Simulation summary

Task: estimate the DFT (PBEsol) result for monoclinic CoFe₃PtNi in Pm.
Answer: magnetic moment 1.75 Bohr magnetons per atom

Task: estimate the rSCAN result for tetragonal Rb₂MnF₅ in P4/mmm (lattice parameters set to Cs₂MnF₅ values).
Answer: magnetic moment 0.50 Bohr magnetons per atom

Q: What does HISS give for tetragonal MoAu₈ in I4/mmm (lattice parameters set to MoIr₈ values)?
A: The magnetic moment is 0.42 Bohr magnetons per atom.

Q: What does HSE06 hybrid DFT give for orthorhombic Sr₂NiTeO₆ in Immm (uud state)?
A: The magnetic moment is 0.07 Bohr magnetons per atom.